Computed values

[r2SCAN+rVV10] methylated silica glass (SiCOH) with three Si atoms per methyl group (simulation cell Si30C10O55H30), reaction Si-O + CH3OH → Si-OCH3 + H-O of one molecule with one Si-O bond, local geometry of one site selected for a low transition state: Si–O 1.62 Å, Si–O–Si 122°, 4 O nearest neighbours at the attacked Si, 2 Si at the leaving O (remark: not checked against measurements; the glass is a bond-switching model): energy of the molecule beside the bond before it reacts (relative to the free gas and the empty glass) = -0.59 eV
[rev-vdW-DF2 on r2SCAN+rVV10 geometries] a-GeSe2, reaction Se-Se + HBr → Se-Br + H-Se of one molecule with one Se-Se bond, at one 2.36 Å bond picked as typical, with the attacked Se bonded to 1 Ge and 1 Se, and the leaving Se to 1 Se and 1 Ge at an angle of 101° to the bond (remark: not checked against measurements; a learned potential made the glass): energy of the molecule beside the bond before it reacts (relative to the free gas and the empty glass) = -0.28 eV
[rev-vdW-DF2 on r2SCAN+rVV10 geometries] amorphous SiC:H with a hydrogen content of 42 at.% (simulation cell Si40C44H60), reaction Si-Si + H2S → Si-SH + H-Si of one molecule with one Si-Si bond, one site selected for a low-lying transition state, d(Si–Si) = 2.4 Å, attacked Si with 3 C and 1 Si neighbors, leaving Si with 3 C and 1 Si, ∠ at the latter = 96°, 101° and 118° from this bond (remark: not checked against measurements; the glass is a bond-switching model): energy of the molecule beside the bond before it reacts (relative to the free gas and the empty glass) = -0.26 eV
[rev-vdW-DF2 on r2SCAN+rVV10 geometries] a-GeSe, reaction Ge-Se + CH3OH → Ge-OCH3 + H-Se of one molecule with one Ge-Se bond, single representative bond, d(Ge–Se) = 2.4 Å, ∠Ge–Se–Ge = 96°, attacked Ge bonded to 2 Se + 2 Ge, leaving Se to 2 Ge (remark: not checked against measurements; a learned potential made the glass): energy of the molecule beside the bond before it reacts (relative to the free gas and the empty glass) = -0.71 eV